First-principles data

Crystal  Space group  System  Functional  Remark  Result  measured
α-Al2O3  R-3c  F on O's site next to Zr on Al's site, in its lowest form at each charge  HSE06  the spin is unsure; not checked against measurements  transition level above valence band (0/-1) 6.66 eV; pressure coefficient of the transition level's height above the valence band (0/-1) -4 meV/GPa; pressure coefficient of the transition level's depth below the conduction band (0/-1) 55 meV/GPa  -
4H-SiC  P63mc  Ga on Si's site next to interstitial F, in its lowest form at each charge  HSE06  the pair may not be bound; its two charges lie on unlike sites or axes; not checked against measurements  transition level above valence band (0/-2) 1.36 eV; pressure coefficient of the transition level's height above the valence band (0/-2) -2 meV/GPa; pressure coefficient of the transition level's depth below the conduction band (0/-2) 4 meV/GPa  -
diamond cubic Si  Fd-3m  Ir on Si's site, net spin 1 μB at charge 0 and 0 μB at charge -1  r2SCAN  one charge would lose its carrier to a band; this method missed its lab check  transition level above valence band (0/-1) 0.78 eV; transition level below conduction band (0/-1) 0.00 eV  Si (Fd-3m): defect level below the conduction band = 0.24 eV (for Ir, acceptor, substitutional, DLTS)
cubic lanthana  -  silver at an interstitial site (Ag_i)  G0W0 from r2SCAN + r2SCAN relaxation energies  a lower state may be missing; less sure for a partly filled d or f shell; r2SCAN misplaces the host's 4f levels; the carriers may be the host's own; the host's gap may be too narrow; not converged with the cell's size; not checked against measurements  transition level above valence band (+3/+2) 0.58 eV; transition level above valence band (+2/+1) 0.61 eV; transition level above valence band (+1/-1) 4.20 eV  -
rutile GeO2  P42/mnm  Al on Ge's site, net spin 1 μB at charge 0 and 0 μB at charge -1  HISS  this method missed its lab check  transition level above valence band (0/-1) 0.86 eV; transition level below conduction band (0/-1) 4.18 eV  -
HfZrO4  Pc  Sr on Hf's site next to W on Hf's site, an ordered alloy, in its lowest form at each charge  r2SCAN  not checked against measurements  transition level above valence band (0/-1) 2.81 eV; pressure coefficient of the transition level's height above the valence band (0/-1) 6 meV/GPa; pressure coefficient of the transition level's depth below the conduction band (0/-1) 7 meV/GPa  -
wurtzite gallium nitride  -  beryllium–iron defect pair (Be_Ga–Fe_Ga), in its lowest form at each charge  r2SCAN  its two charges lie on unlike sites or axes; not checked against measurements  transition level above valence band (+1/0) 0.10 eV; pressure coefficient of the transition level's height above the valence band (+1/0) 2 meV/GPa; pressure coefficient of the transition level's depth below the conduction band (+1/0) 33 meV/GPa  -
β-Ga2O3  C2/m  Mg on Ga's site next to Zn on Ga's site, in its lowest form at each charge  r2SCAN  the spin is unsure; not checked against measurements  transition level above valence band (0/-1) 0.34 eV; pressure coefficient of the transition level's height above the valence band (0/-1) -5 meV/GPa; pressure coefficient of the transition level's depth below the conduction band (0/-1) 50 meV/GPa  -
Y-atom interstitial in amorphous SiCN:H film material with hydrogen concentration of 21 at.%  -  mean over cells' lowest sites  HSE06 on r2SCAN geometries  not checked against measurements; the glass is a bond-switching model; the guest binds to a flaw of the glass in some cells  transition level above valence band (+3/+1) 1.19 eV; transition level above valence band (+1/0) 2.82 eV  -
monoclinic hafnia  -  carbon–scandium defect pair (C_O–Sc_Hf), in its lowest form at each charge  DD-r2SCAN  the spin is unsure; its two charges lie on unlike sites or axes; not checked against measurements  transition level above valence band (+2/+1) 3.41 eV; pressure coefficient of the transition level's height above the valence band (+2/+1) 20 meV/GPa; pressure coefficient of the transition level's depth below the conduction band (+2/+1) -12 meV/GPa  -
rutile (titanium dioxide)  -  substitutional rhodium impurity at the titanium site (Rh_Ti), net spin 3 μB at charge +2 and 2 μB at charge +1  r2SCAN  depends on the cell's size; the host itself traps this carrier about as well; this method missed its lab check  transition level above valence band (+2/+1) 0.01 eV; transition level below conduction band (+2/+1) 2.20 eV  -
3R-molybdenum disulphide  -  substitutional gadolinium impurity at the molybdenum site (Gd_Mo)  DD-RSH-CAM  the carriers may be the host's own; this method missed its lab check; 4f levels left out  transition level above valence band (-1/-2) 0.64 eV; transition level below conduction band (-1/-2) 0.68 eV  -
beta-Si3N4  P63/m  Ta on Si's site  DD-RSH-CAM  spin-orbit coupling matters here, and is left out; less sure for a partly filled d or f shell; this method missed its lab check  transition level above valence band (-1/-3) 5.70 eV; transition level below conduction band (-1/-3) 1.17 eV  -
zirconium silicate (ZrSiO4)  I41/amd, tetragonal  nitrogen–phosphorus defect pair (N_O–P_Si), in its lowest form at each charge  DD-r2SCAN  not checked against measurements  transition level above valence band (0/-2) 6.95 eV; pressure coefficient of the transition level's height above the valence band (0/-2) 27 meV/GPa; pressure coefficient of the transition level's depth below the conduction band (0/-2) 0 meV/GPa  -